First-principles data

DFT-r2SCAN run on cubic InAs [#216], in tension along [110], other stresses relaxed finished: d_min(In–As) at peak stress (neighbor pairs of the unstrained lattice) = 2.64 Å, length of the longest original In–As bond at the stress maximum = 2.86 Å